First-principles data

compound; symmetry; case; theory; remark; electron effective mass [m_e]; experiment
cubic BAs; F-43m; at 10 GPa; PBE; -; 0.29; -
PbSb2O6; P-31m; +2% biaxial strain in the (0001) plane; GLLB-SC; -; 0.47; -
AlBN2; No. 115; +4.5% shear strain between [001] and [100]; TPSS; -; 0.41; -
CuAu-ordered AlGaN2; -; +2.4% biaxial strain in the (001) plane, other dimensions held; PBE+D3(BJ); -; 0.23; -
Al2PAs; No. 160; -; LDA; -; 0.32; -
B1 magnesium selenide; -; -1.5% uniaxial strain along [110]; RPBE+D3+SOC; doubtful; 0.29; -
cadmoselite (cadmium(II) selenide); -; -; LDA; -; 0.04; electron mass = 0.13 m_e (wurtzite, 300 K)
beryllium telluride (BeTe); No. 216; -; PBEsol; -; 0.34; -
Na2BrCl; P4/mmm; -; PBEsol; -; 0.34; -
InSc2YN4; No. 65; -; PBEsol; -; 0.28; -
AlSb; F-43m; +0.75% uniaxial strain along [111]; GLLB-SC; -; 0.35; unstrained AlSb (F-43m): electron mass = 0.3 m_e (optical)
rock-salt BaSe; Fm-3m; -1.5% uniaxial strain along [110]; PBEsol; doubtful; 0.39; -
sodium azide (NaN3); No. 166; -; PBEsol; -; 1.48; -
HgBeS2; No. 160; -; PBEsol; -; 0.13; -
wurtzite aluminium nitride; No. 186; +2% biaxial strain in the (0001) plane, other dimensions held; PBEsol; -; 0.28; -
BN; F-43m; -; PBE; -; 0.39; -
zinc-blende boron monophosphide; No. 216; +3.38% shear strain between [110] and [001]; optB88-vdW; -; 0.34; unstrained BP (zincblende, F-43m): electron mass = 0.67 m_e (300 K)
half-Heusler TiPdSn; F-43m; -; PBEsol; -; 0.86; -
NaInO2; P63/mmc; on the lattice of CuInO2; r2SCAN; -; 0.29; -
ceria (cerium(IV) oxide); -; -1% uniaxial strain along [111]; PBEsol; doubtful; 3.16; -
LiKTe; No. 129; at 2 GPa; mBJ+SOC; doubtful; 0.74; -
ZnMgSSe; No. 25; +1.6% biaxial strain in the (010) plane; GLLB-SC; -; 0.22; -
BiMgK; No. 129; -; LDA (VWN); -; 0.05; -
half-Heusler titanium nickel stannide; -; -; PBE; -; 0.79; electron mass = 1.9 m_e (half-Heusler, polycrystal, 1.3e+19 carriers per cm³, 298 K, density-of-states, derived from Seebeck coefficient and carrier density, minor Ti6Sn5 and Sn phases, Seebeck and Hall)